rhombohedral As1 Ge1 Te3 (space group R-3), temperature: 600, bands: hse06, carriers: holes, doping: 19 by perturbation theory (r2SCAN) → electronic relative permittivity εel provided to AMSET 20.2